| Compound | Symmetry | Case | Functional | Remark | E_vac − E_CBM [eV] |
|---|---|---|---|---|---|
| tetragonal NiTaO4(110) | I4_1md | thickness t = 4.6 Å | N12-SX | - | 5.72 |
| orthorhombic Ba2CdAsBi(110) | Cmc2_1 | thickness t = 18.3 Å | r2SCAN | - | 2.02 |
| orthorhombic CaInBr3(010) | Cmcm | thickness t = 13.8 Å | PBEsol | - | 2.96 |
| orthorhombic silver nitrate (AgNO3) | P2_12_12 | (001) surface plane, thickness t = 10.2 Å | HSE06 | - | 3.60 |
| orthorhombic Lu2TiO5(001) | Cmcm | thickness t = 5.1 Å | PBEsol | - | 1.73 |
| monoclinic W2Mo3S9Se | Cm | nanosheet, 2-layer-thick film | TASK | doubtful | 3.92 |
| CsO4Br | I41/amd | (001) surface, 18.5 Å film | HSE06 | - | 2.70 |
| CsNa2TaS4 | I-42m | (100) surface, 10.8 Å film | r2SCAN | - | 3.24 |
| monoclinic TiSnS4(001) | P2_1/c | thickness t = 9.1 Å | HISS | - | 5.03 |
| SrSn5Te6 | C2/m | (010) surface, 20.2 Å film | PBEsol | - | 4.42 |
| In3Ga2As5 | C2 | (100) surface, 9.4 Å film | r2SCAN | doubtful: the cells may differ in a second way, such as a distortion that only some of them made, so their differences needn't come from the stated change | 4.15 |
| monoclinic Mg2Zn3SSe4(010) | Cm | thickness t = 8.1 Å | r2SCAN | - | 3.34 |
| monoclinic InAt3 | C2/m | nanosheet, 1-layer-thick film | r2SCAN+D3(BJ) | - | 4.37 |
| AlB2P2As | C2 | (100) surface, 15.4 Å film | PBEsol | - | 4.51 |
| trigonal SrGeTeO6(11-20) | P312 | thickness t = 7.6 Å | r2SCAN | - | 4.87 |
| orthorhombic Ga5PAs3Sb(010) | Imm2 | thickness t = 4.0 Å | LDA | - | 3.87 |
| tetragonal Mg2CdZn2Te5(100) | I-4m2 | thickness t = 8.9 Å | TM | - | 3.45 |
| monoclinic Pb4Se3Te(100) | P2_1/m | thickness t = 10.1 Å | vdW-DF3-opt2 | doubtful: the cells may differ in a second way, such as a distortion that only some of them made, so their differences needn't come from the stated change | 3.80 |
| Sr2Sb2Te | I4/mmm | (101) surface, 12.5 Å film | MS0 | - | 2.62 |
| orthorhombic neptunium triiodide (NpI3) | Cmcm | nanosheet, 2-layer-thick film | rVV10+SOC | - | 4.48 |
| monoclinic Li2TeS3(001) | P2_1/c | thickness t = 3.8 Å | r2SCAN | - | 3.85 |
| AcCN2F | P21/m | (010) surface, 6.2 Å film | HISS | - | 0.98 |
| YAgSSe | R-3m | (10-11) surface, 11.2 Å film | rev-vdW-DF2 | - | 4.11 |
| orthorhombic Cs2PdS2(100) | Cmc2_1 | thickness t = 5.5 Å | HSE12+SOC | - | 2.02 |
| tetragonal Ge3Si2(001) | I4_1/amd | H-passivated thin film, t = 20.9 Å | r2SCAN | - | 3.79 |
| InSb3Se4Te2 | - | sheet | r2SCAN | doubtful | 4.91 |
| monoclinic PtNiSb4(110) | P2/m | thickness t = 6.3 Å | PBEsol | - | 4.50 |
| triclinic HgPF6Br | P1 | nanosheet, 2-layer-thick film | r2SCAN+D3(BJ) | doubtful | 9.69 |
| monoclinic Cd4HgTe5(010) | Cm | thickness t = 6.9 Å | PBEsol | - | 3.84 |
| InSbSeTe2 | - | nanosheet | PBEsol | doubtful | 4.87 |
| CsClF | I4/mmm | (110) surface, 9.0 Å film | r2SCAN | - | 2.92 |
| Ga4TeSeS2 | - | neutral S-on-Se antisite defect in a sheet, periodic cell with 32 atoms | HSE06 | doubtful | 3.64 |